First-principles data

According to r2SCAN+rVV10, the etch step *CoCl2 + *Cl → CoCl3(g) (the Co is an adatom, and takes Cl from the terrace) on (0001) surface of cobalt carrying 1.2 Cl per nm² on the terrace (0.84 nm² surface cell) (remark: the open-shell product is less sure) has a ZPE(separated products) − ZPE(reactants) of -0.02 eV.
At the r2SCAN-D4//ωB97X-D3(BJ) level, the gas-phase dissociative ionization e⁻ + AlMe(OEt) → AlMe + OEt⁺ (rearranged) + 2 e⁻ (remark: not checked against measurements) shows a thermochemical reaction threshold ΔE(0 K) of 9.90 eV.
According to r2SCAN+rVV10, Pca2₁ Hf0.5Zr0.5O2 with Ca on 6.25% and Nb on 12.5% of the cation sites (σ = 0, Hf13Zr13Nb4Ca2O64 SQS (one configuration), monodomain, direction 1 = longest axis, direction 3 = +P defined from the fluorite structure) (remark: not checked against measurements) has a C44 of 85 GPa, a C55 of 85 GPa and a C66 of 123 GPa.
According to r2SCAN+rVV10, the band of the symmetric B-H stretch of BH2 bonded to Si (one mode per cell) at the reacting site after the step BH3(g) → BH2* + H* (at the two atoms of one dimer (bare Si and bare Si)) on clean 2×1-reconstructed Si(001) surface (cell area 2.4 nm²) (remark: the product may have lower forms) has a ⟨d⟩ of the stretching bonds of 1.194 angstrom and a Cartesian interatomic force constant along the bond of 22.2 eV/Å².
According to HSE06-D3//r2SCAN+rVV10, HNMe2 adsorbed on bare Ge(100), with buckled dimers (p(2×2)) (intact molecule, surface coverage 0.78 nm^-2) (remark: the same calculation in r2SCAN+rVV10 missed its lab check) has an adsorption energy, negative when adsorption is favourable of -1.62 eV.
According to optB88-vdW//rev-vdW-DF2, AlH2(CH2CHCH2)* → AlH(CH2CHCH2)* + H* on Al/Ir-terminated IrAl(110) (remark: the same calculation in rev-vdW-DF2 missed its lab check) has a transition-state energy relative to the gas-phase reactant of -3.42 eV.
At the r2SCAN ΔSCF on r2SCAN+rVV10 geometries level, a Hf atom (in C9H24HfN3; bonded to 3 N, and to 2 O of the surface) of the adsorbed product of the step O-H* + Hf(NEtMe)4 → O-Hf(NEtMe)3* + HNEtMe on (101) surface of α-cristobalite SiO2 with a single-silanol density of 4.9 nm⁻² (θ = 0.61 nm⁻²) (remark: its lab check passed, but had no case like this; its calibration, in a metal, may not carry over; the product may have lower forms; less sure for a transition metal in a compound) shows a Hf 4f7/2 core-electron binding energy (CEBE) from the adsorbate-free substrate's vacuum level on a scale anchored to one measured line of 20.91 eV.
At the r²SCAN level, substitutional silicon on the hafnium site paired with a native oxygen interstitial in monoclinic hafnium oxide in P2_1/c, monoclinic (charge 0, on the O site with 4 Hf at 2.14 to 2.25 Å, atom: O with 1 O at 1.44 Å, 1 Si at 1.83 Å and 2 Hf at 2.30 to 2.74 Å, part of the defect) shows a net Bader charge on O in the ground state of -0.81 e.
According to HSE06, Mg-Si co-doped wurtzite Al0.67Sc0.33N with 4.17% Mg and 4.17% Si on the cation sites (zero stress, one Al28Sc16Si2Mg2N48 special quasirandom structure (SQS)) (remark: the same calculation in r2SCAN+rVV10 missed its lab check) has an ε∞,⊥ of 4.73 and an ε∞ parallel to c of 4.96.
According to TASK on r2SCAN geometries, SiGe (F-43m) with Tl on 3.12% of the Ge sites (7.3×10²⁰ cm⁻³) (ordered alloy, periodic array of neutral dopants, at the undoped r2SCAN lattice, no spin-orbit coupling) (remark: not checked against measurements) has a computed host bandgap before doping of 1.105 eV.
According to PBEsol on rescaled r2SCAN geometries, a neutral missing tungsten atom in tungsten disilicide in I4/mmm, tetragonal (referenced to elemental W) (remark: not checked against measurements; vacancy energies converge slowly with the cell's size in this crystal) has a formation enthalpy of 3.1 eV.
According to r²SCAN, substitutional osmium on the gallium site in β-gallium oxide (most stable geometry for each charge state) (remark: not checked against measurements) has an E(+1/0) - E_VBM of 2.65 eV, a pressure derivative of the (+1/0) level position above the valence-band maximum of 8 meV/GPa and a pressure coefficient of EC − ε(+1/0) of 37 meV/GPa.